First-principles data

MgMn6GaGe5 in Cm by r2SCAN -> Mn 3d PDOS per atom integrated over occupied states 5.8, Mn 3d-band center vs. E_F (occupied states) -2.66 eV, Ga 4s PDOS per atom integrated over occupied states 1.3, Ga 4s-band center vs. E_F (occupied states) -6.32 eV, Ga 4p PDOS per atom integrated over occupied states 2.5, Ga 4p-band center vs. E_F (occupied states) -3.19 eV
HfPu2Rb2S6 in C2/m, monoclinic by r2SCAN+rVV10 -> Rb 4p PDOS per atom integrated over occupied states 6.0, Rb 4p-band center vs. VBM (occupied states) -11.44 eV, Pu 6d PDOS per atom integrated over occupied states 2.0, Pu 5f PDOS per atom integrated over occupied states 5.3, Pu 5f-band center vs. VBM (occupied states) -0.60 eV, Hf 5d PDOS per atom integrated over occupied states 2.5
Ag2Ca in Cmcm, orthorhombic by r2SCAN -> Ag 4d PDOS per atom integrated over occupied states 9.9, Ag 4d-band center vs. E_F (occupied states) -4.95 eV
Cu2(CH4N2S)(CN)2 in P21, monoclinic by r2SCAN -> H 1s PDOS per atom integrated over occupied states 0.5, H 1s-band center vs. VBM (occupied states) -9.25 eV, S 3p PDOS per atom integrated over occupied states 4.5, S 3p-band center vs. VBM (occupied states) -3.78 eV
Pt4CeB in P6/mmm, hexagonal by r2SCAN -> B 2p PDOS per atom integrated over occupied states 2.5, B 2p-band center vs. E_F (occupied states) -5.39 eV
In2Zr3Hf3 in Pmmm, orthorhombic by r2SCAN -> Hf 5d PDOS per atom integrated over occupied states 3.0, Hf 5d-band center vs. E_F (occupied states) -1.51 eV, Zr 4d PDOS per atom integrated over occupied states 3.1, Zr 4d-band center vs. E_F (occupied states) -1.48 eV, In 5s PDOS per atom integrated over occupied states 1.1, In 5s-band center vs. E_F (occupied states) -6.41 eV
CoCdPbO4 in Imma, orthorhombic by r2SCAN+U -> Co 3d PDOS per atom integrated over occupied states 7.2, Co 3d-band center vs. VBM (occupied states) -2.42 eV, O 2p PDOS per atom integrated over occupied states 5.1, O 2p-band center vs. VBM (occupied states) -2.81 eV
PdSrBa in Imma, orthorhombic by r2SCAN -> Ba 5p PDOS per atom integrated over occupied states 6.0, Ba 5p-band center vs. E_F (occupied states) -14.22 eV, Pd 4d PDOS per atom integrated over occupied states 9.7, Pd 4d-band center vs. E_F (occupied states) -2.85 eV
M-type LuTaO4 in C2/c by r2SCAN -> O 2p PDOS per atom integrated over occupied states 4.9, O 2p-band center vs. VBM (occupied states) -2.31 eV
Mg3TiZn8 in P3m1 by r2SCAN -> Ti 3d PDOS per atom integrated over occupied states 3.3, Ti 3d-band center vs. E_F (occupied states) -1.19 eV, Zn 3d PDOS per atom integrated over occupied states 10, Zn 3d-band center vs. E_F (occupied states) -7.79 eV
GaPd6Fe2 in C2/m, monoclinic by r2SCAN -> Fe 3d PDOS per atom integrated over occupied states 6.4, Fe 3d-band center vs. E_F (occupied states) -3.59 eV, Pd 4d PDOS per atom integrated over occupied states 9.3, Pd 4d-band center vs. E_F (occupied states) -3.06 eV, Ga 4s PDOS per atom integrated over occupied states 1.2, Ga 4s-band center vs. E_F (occupied states) -6.85 eV
V4SrO10 in Cm, monoclinic by r2SCAN+U -> V 3d PDOS per atom integrated over occupied states 2.9, V 3d-band center vs. VBM (occupied states) -4.63 eV, O 2p PDOS per atom integrated over occupied states 4.8, O 2p-band center vs. VBM (occupied states) -4.26 eV
PdBaF4 in I4/mcm, tetragonal by r2SCAN -> Ba 5p PDOS per atom integrated over occupied states 5.9, Ba 5p-band center vs. VBM (occupied states) -10.81 eV, Pd 4d PDOS per atom integrated over occupied states 8.4, Pd 4d-band center vs. VBM (occupied states) -1.18 eV, F 2p PDOS per atom integrated over occupied states 5.7, F 2p-band center vs. VBM (occupied states) -4.03 eV
UAgLi2Br8 in P-1, triclinic by r2SCAN+U -> Ag 4d PDOS per atom integrated over occupied states 9.9, Ag 4d-band center vs. VBM (occupied states) -1.97 eV, U 6d PDOS per atom integrated over occupied states 2.5, U 5f PDOS per atom integrated over occupied states 2.7, U 5f-band center vs. VBM (occupied states) -1.73 eV, Br 4p PDOS per atom integrated over occupied states 5.3
OsLu2B6 in Pbam, orthorhombic by r2SCAN -> Lu 5d PDOS per atom integrated over occupied states 2.1, Lu 5d-band center vs. E_F (occupied states) -4.64 eV, Lu 4f PDOS per atom integrated over occupied states 14, Lu 4f-band center vs. E_F (occupied states) -4.55 eV, Os 5d PDOS per atom integrated over occupied states 6.7, Os 5d-band center vs. E_F (occupied states) -3.91 eV
Mo4Nb2Si5 in Ibam, orthorhombic by r2SCAN -> Nb 4d PDOS per atom integrated over occupied states 4.3, Nb 4d-band center vs. E_F (occupied states) -2.76 eV, Mo 4d PDOS per atom integrated over occupied states 5.5, Mo 4d-band center vs. E_F (occupied states) -3.06 eV, Si 3p PDOS per atom integrated over occupied states 2.7, Si 3p-band center vs. E_F (occupied states) -4.26 eV